compound & system & method & remark & ΔBE(Zn 2p) relative to the Zn mean in the defect-free film [eV] \\
\hline
amorphous InGaZnO$_4$ (a-InGaZnO$_4$) & Zn atom (with a share of the trapped electrons; neighbours O at 1.97, 2.04 and 2.12 Å; nearest metal Ga at 2.42 Å; 1.68 Å from the defect) at an O vacancy (charge 0; the missing O was bonded to 1 In, 1 Ga and 1 Zn; nearest metals Zn at 1.7 Å, Ga at 1.7 Å, In at 2.5 Å, Ga at 2.6 Å and In at 2.9 Å) & r2SCAN ΔSCF & not checked against measurements; a learned potential made the glass; includes a lasting rearrangement of the glass & -0.27 \\